Simulation summary

| compound | space group | case | functional | remark | E_f [eV] |
|---|---|---|---|---|---|
| MgCuIn4 | I4/mcm, No. 140 | neutral missing Cu atom, 24-atom simulation cell, with respect to the elemental phases | r²SCAN | - | 0.5 |
| Sc2ZrO | Cmmm, No. 65 | neutral missing O atom, 36-atom simulation cell, with respect to the elemental phases | GGA-PBEsol | - | 6.2 |
| Sc3In2AlN6 | P-3m1 | neutral Al-on-In antisite, 36-atom cell, from the pure elements | DFT-LDA | doubtful: it includes the strain energy of another functional's geometry | -2.4 |
| Sn3Ge3Si | P1, No. 1 | neutral missing Si atom (site 1 of 2), 42-atom simulation cell, with respect to the elemental phases | HSE | doubtful: it includes the strain energy of another functional's geometry | 1.8 |
| Ti2W2C3 | R3m, No. 160 | neutral antisite W on the Ti sublattice (6-fold site), 28-atom simulation cell, with respect to the elemental phases | r²SCAN | - | 1.7 |
| Ca2SnGeSe4 | P2/m, No. 10 | neutral missing Ge atom, 32-atom simulation cell, with respect to the elemental phases | GGA-PBEsol | - | 1.2 |
| Nb11W | Immm, No. 71 | neutral missing Nb atom (site 4 of 5), 36-atom cell, Nb-rich growth conditions | GGA-PBEsol | - | 3.0 |
| MgCd7Se4Te4 | P3m1 | neutral Se-on-Te antisite (site 1 of 4), 48-atom cell, from the pure elements | GGA-PBEsol | - | -0.4 |
| PbReF6 | R-3, No. 148 | neutral interstitial F, 32-atom simulation cell, with respect to the elemental phases | r2SCAN+rVV10 | - | -2.6 |
| ScCr2Pd9 | P4/mmm, No. 123 | neutral missing Pd atom (site 3 of 4), 48-atom simulation cell, with respect to the elemental phases | GGA-PBEsol | not the ground state | 1.9 |
| GaAl7As4Sb4 | R3m | neutral As vacancy (site 1 of 4), 48-atom cell, from the pure elements | r²SCAN | - | 4.6 |
| TiNi4Au | F-43m, No. 216 | neutral missing Ti atom, 24-atom simulation cell, with respect to the elemental phases | MACE-MPA-0 (machine-learned potential) | - | 3.9 |